DFT results

When the gas-phase dissociative electron attachment e⁻ + SnH3Et → SnH2Et + H⁻ is calculated with CCSD(T)//ωB97X-D3(BJ) (remark: not checked against measurements), the thermochemical threshold at 0 K is 2.51 eV.

When the reaction O-H* + MoCl5 → O-MoCl4* + HCl at a full inhibitor layer of methanesulfonic acid (bound by MeSO3H + OH* → CH3SO3* + H2O; 3.4 per nm²), less one molecule per cell, on amorphous SiO$_2$ surface bearing 4.1 OH groups per nm² (1.45 nm² supercell) is calculated with HSE06-D3(BJ)//r²SCAN+rVV10 (remark: not checked against measurements; an unconfirmed saddle; one patch of a glass that a learned potential made; the slab has a lower form), the E$_{TS}$ − E(separated reactants) is 0.84 eV, the reaction barrier from the adsorbed state is 1.84 eV and the ΔE$_{TS}$, inhibited minus uninhibited surface, each at its best site is 1.34 eV.